Si2N2O (space group Cmc21), +3.6% shear strain between [100] and [010] by r2SCAN meta-GGA => electron effective mass 0.46 m_0